{"compound": "Si(111), with one OH on each top Si atom", "system": "ordered monolayer of the silanetriol C4H12O3Si (O-H* + R-Si(OH)3 → O-Si(OH)2R* + H2O, R = butyl), 3.13 molecules per nm², 2 per cell", "method": "rev-vdW-DF2", "remark": "this kind of calculation missed its lab check; such tilts were far too large; the silanes aren't cross-linked", "average tail tilt angle from the surface normal [degrees]": 20.5}
{"compound": "hexagonal 4H-SiC(0001) with one OH per top-layer Si", "system": "ordered monolayer of the silanetriol C11H27NO3Si (O-H* + R-Si(OH)3 → O-Si(OH)2R* + H2O, R = 11-aminoundecyl), 4.88 molecules per nm², 2 per cell", "method": "rev-vdW-DF2", "remark": "this kind of calculation missed its lab check; on the hexagonally stacked one of this polytype's two terraces; such tilts were far too large; the silanes aren't cross-linked", "average tail tilt angle from the surface normal [degrees]": 26.5}
{"compound": "clean cobalt (0001) surface", "system": "ordered monolayer of the alkyne C8H6 (R-C≡CH → RCC* + ½ H2, R = phenyl), 4.76 molecules per nm², 2 per cell", "method": "rev-vdW-DF2", "remark": "this kind of calculation missed its lab check; such tilts were far too large", "average tail tilt angle from the surface normal [degrees]": 14}
{"compound": "bare rutile GeO2(110)", "system": "ordered monolayer of the thiol C6H6S (R-SH → RS* + H*, R = phenyl, H* on a surface anion), 4.2 molecules per nm², 3 per cell", "method": "rev-vdW-DF2", "remark": "this kind of calculation missed its lab check; sensitive to the slab's thickness; such tilts were far too large; not every molecule is bonded to the surface; protons moved, so the layer isn't quite the equation's product", "average tail tilt angle from the surface normal [degrees]": 61.7}
{"compound": "clean aluminum (111) surface", "system": "ordered monolayer of the phosphonic acid C4H11O3P (R-PO(OH)2 → RPO3* + H2, R = butyl), 4.15 molecules per nm², 2 per cell", "method": "rev-vdW-DF2", "remark": "this kind of calculation missed its lab check; such tilts were far too large", "average tail tilt angle from the surface normal [degrees]": 46}
{"compound": "bare rutile SnO2(110)", "system": "ordered monolayer of the phosphonic acid C11H25O3P (R-PO(OH)2 → RPO3H* + H*, R = undecyl, H* on a surface anion), 4.66 molecules per nm², 2 per cell", "method": "rev-vdW-DF2", "remark": "this kind of calculation missed its lab check; sensitive to the slab's thickness; such tilts were far too large; not every molecule is bonded to the surface; a proton has passed between the heads, so the equation gives their average form", "average tail tilt angle from the surface normal [degrees]": 36}
{"compound": "clean titanium (0001) surface", "system": "ordered monolayer of the amine C8H19N (R-NH2 → RNH2*, R = octyl), 5.39 molecules per nm², 2 per cell", "method": "rev-vdW-DF2", "remark": "this kind of calculation missed its lab check; r2SCAN+rVV10's magnetism here may be an artefact; such tilts were far too large; without spin, though the layer may be magnetic", "average tail tilt angle from the surface normal [degrees]": 21}
{"compound": "unmodified RuAl (110) surface", "system": "ordered monolayer of the phosphonic acid C8H19O3P (R-PO(OH)2 → RPO3H* + ½ H2, R = octyl), 3.19 molecules per nm², 2 per cell", "method": "rev-vdW-DF2", "remark": "this kind of calculation missed its lab check; r2SCAN+rVV10's magnetism here may be an artefact; such tilts were far too large", "average tail tilt angle from the surface normal [degrees]": 59}
{"compound": "unmodified GaN (10-10) surface", "system": "ordered monolayer of the phosphonic acid C12H24F3O3P (R-PO(OH)2 → RPO3H* + H*, R = 12,12,12-trifluorododecyl, H* on a surface anion), 2.43 molecules per nm², 2 per cell", "method": "rev-vdW-DF2", "remark": "this kind of calculation missed its lab check; such tilts were far too large; protons moved, so the layer isn't quite the equation's product", "average tail tilt angle from the surface normal [degrees]": 63.5}
{"compound": "adsorbate-free wurtzite-structure ZnO(10-10)", "system": "ordered monolayer of the thiol C12H10S (R-SH → RS* + H*, R = biphenyl-4-yl, H* on a surface anion), 3.98 molecules per nm², 2 per cell", "method": "rev-vdW-DF2", "remark": "this kind of calculation missed its lab check; such tilts were far too large", "average tail tilt angle from the surface normal [degrees]": 34.5}
{"compound": "clean β-Ga2O3(010)", "system": "ordered monolayer of the amine C12H27N (R-NH2 → RNH2*, R = dodecyl), 2.91 molecules per nm², 2 per cell", "method": "rev-vdW-DF2", "remark": "this kind of calculation missed its lab check; such tilts were far too large; includes a rearrangement of the surface", "average tail tilt angle from the surface normal [degrees]": 58.5}
{"compound": "bare AlN(10-10)", "system": "ordered monolayer of the thiol C11H24OS (R-SH → RS* + H*, R = 11-hydroxyundecyl, H* on a surface anion), 4.32 molecules per nm², 2 per cell", "method": "rev-vdW-DF2", "remark": "this kind of calculation missed its lab check; such tilts were far too large", "average tail tilt angle from the surface normal [degrees]": 40}